First-principles data

Formula & System & Functional & Bader partial charge of gold [e] & Site-projected moment of Au (Hirshfeld scheme) [Bohr magnetons] & N↑ − N↓ [Bohr magnetons] & Nearest-neighbour Au–N distance [Å] \\
\hline
lone Au atom on a one-layer-thick, defect-free h-BN membrane without a substrate & at its final position after adsorption & r²SCAN+rVV10 & -0.11 & 0.81 & 1 & 2.39 \\